Calculated properties

CuOSeY (space group P4/nmm, #129), at 10 GPa | HSE06 | volume 15.0 Å³/atom
Nb2Ru3Y (space group P4/mmm, #123) | r2SCAN | density of states within about 0.2 eV of the Fermi level 0.787 states/eV per atom | Drude plasma energy (mean over directions) 3.406 eV | Drude plasma energy (in the basal plane) 3.323 eV | Drude plasma energy (along c) 3.566 eV | resistivity times mean free path, ρλ (mean over directions) 15.12 10⁻¹⁶ Ω m² | resistivity times mean free path, ρλ (in the basal plane) 18.87 10⁻¹⁶ Ω m²
Ag3Pt (space group Pm-3m, #221), +1% uniaxial strain along [111] | MS-PBEl | volume 16.5 Å³/atom
As2Ge2Te5 (space group P-3m1, #164), -0.8% biaxial strain in the (10-10) plane | HSE06 | theoretical band gap 0.40 eV
SrS2 (space group I4/mcm), at 1.5 GPa | PBEsol+D3(BJ) | volume 21.9 Å³/atom
Br2Cl4Tl2Zr (space group C2/m, #12) | rSCAN | theoretical band gap 3.33 eV
GeRh2 (space group P-62m, #189) | HSE06 | theoretical band gap 0.00 eV
CaYPt2 (space group P4/mmm), -0.75% uniaxial strain along [001] | r2SCAN | density of states within about 0.2 eV of the Fermi level 0.406 states/eV per atom | mean Fermi velocity 7.389 10⁵ m/s | energy relative to the unstrained cell 0.234 meV/atom | uniaxial stress, positive in tension -0.667 GPa